Computed values

* tetragonal lithium barium aluminum antimonide LiBaAlSb2 in I-4m2: DFT (r2SCAN) magnetization M 0.00 μB per atom
* cubic sodium barium iridium hydride NaBaIrH6 in F-43m: DFT (PBEsol) magnetization M 0.00 μB per atom
* monoclinic Rb2Tl2GeO4 in P21/c: r²SCAN+rVV10 magnetization M 0.00 μB per atom
* orthorhombic thallium copper tantalum sulfide TlCu2TaS4 in Ama2: r²SCAN+rVV10 magnetization M 0.00 μB per atom